First-principles data

[r²SCAN] MoW (Cmmm), dilute-limit Pt incorporation: enthalpy of solution of Pt = 0.61 eV, E_sol(Pt) at the solubility limit = 1.31 eV, misfit volume of Pt = -0.3 Å3, solute–vacancy binding energy of platinum = 0.64 eV